Interstitial H next to interstitial H in 4H-SiC (P63mc) (in its lowest form at each charge) was studied in r²SCAN (remark: the pair may not be bound; not checked against measurements), where its ε(0/2-) − E_v equals 2.33 eV, its pressure derivative of the (0/-2) level position above the valence-band maximum equals 3 meV/GPa and its pressure dependence of the (0/-2) level depth below E_C, d(E_C − E_T)/dP equals -1 meV/GPa.